Computed values

crystal; space group; case; method; result
AgPbOBr; P4/nmm, #129; under 3 GPa; r²SCAN; theoretical lowest direct bandgap 0.900 eV
HgInAsSe; R3m, #160; -; MN15; theoretical lowest direct bandgap 1.000 eV
InAlO3; R3c, #161; -; evGW@r2SCAN; theoretical lowest direct bandgap 4.928 eV
SOI2; P2_1/c, #14; under 1 GPa; r2SCAN+D3(BJ); theoretical lowest direct bandgap 1.494 eV
Ga5Al3As8; R3m, #160; +1% [11-20] uniaxial strain; HSE; theoretical lowest direct bandgap 1.573 eV
RbIrS2; P-3m1, #164; -; HISS; "theoretical lowest direct bandgap 3.171 eV; reciprocal of the direction-averaged inverse hole effective mass 0.922 m_e; isotropic shear modulus μ (Hill approximation) 46.71 GPa; VRH-averaged elastic modulus E 117.9 GPa; single-crystal elastic constant C11 178.0 GPa; single-crystal elastic constant C12 57.70 GPa"
Na3Ag3As2; R-3m; +3.6% uniaxial strain along [1-100], other dimensions held; HSE; "theoretical lowest direct bandgap 1.124 eV; energy relative to the unstrained structure 4.727 meV atom⁻¹; tension-positive uniaxial stress 1.591 GPa"
Mg2HgS2Te; Imm2, #44; -; HSE; theoretical lowest direct bandgap 1.904 eV